DFT results

compound, symmetry, case, functional, result, experiment
LiFe2F6, #5, start: HSE06, spin-polarised G₀W₀@HSE06, HSE06+G0W0 offset of the lowest empty d level above the conduction band minimum 0.00 eV, -
BaSrTiTcO6, F-43m, -, DFT-r2SCAN, heat of formation -2.92 eV/atom, -
NaLiTl2Se4, #82, -, DFT-HSE06, calculated E_gap 1.61 eV, -
ZnMnS2, #156, -, DFT-r2SCAN, maximum on-site magnetic moment 4.12 Bohr magnetons; magnetisation μ_0M 0.00 T; energy gain of the FM state over the most stable alternative spin configuration -175.3 meV per magnetic atom, -
LaTaON2, #24, -, DFT-HSE06, calculated E_gap 1.85 eV, "LaTaON2 (perovskite): optical gap 2.0 eV (powder, from absorption onset wavelength, diffuse reflectance)"
RbMnMoF6, #216, -, DFT-PBE, maximum on-site magnetic moment 4.18 Bohr magnetons; magnetisation μ_0M 0.16 T; energy gain of the FM state over the most stable alternative spin configuration -25 meV per magnetic atom, -
ZnTe, F-43m, -, DD-RSH-CAM with spin-orbit coupling, calculated E_gap 2.51 eV, "band gap 2.26 eV (cubic, 300 K)"
V2NF, P21/c, -, DFT-r2SCAN, maximum on-site magnetic moment 1.72 Bohr magnetons; magnetisation μ_0M 0.00 T; energy gain of the FM state over the most stable alternative spin configuration -456 meV per magnetic atom, -
In2SiSe4, I222, -, DFT-r2SCAN, electronic contribution to the dielectric constant from r2SCAN 7.14, -
Pt6BeB, #225, nonmagnetic calculation, DFT-r2SCAN, heat of formation 0.37 eV/atom, -
Ra3AsI3, #5, -, r2SCAN+rVV10, heat of formation -1.78 eV/atom, -
Ta4WOsB4, #83, -, DFT-PBE, heat of formation -0.65 eV/atom, -
MgIrGa, #107, -, DFT-r2SCAN, heat of formation -0.45 eV/atom, -
Sr2NiReO6, #87, -, r2SCAN+U, density 7.03 g/cm3; energy relative to competing phases 8 meV atom⁻¹; D(E_F) 0.40 per eV per atom, -
SrSc2ThO6, #26, temperature: 2400, "PET-MAD, by heating in classical dynamics", "T_s (first symmetry-changing transition of the MD-averaged structure, universal ML potential) 1875 K", -
Ba3VO5, #140, -, DFT-PBE, magnetic moment per atom 0.11 Bohr magnetons per atom, -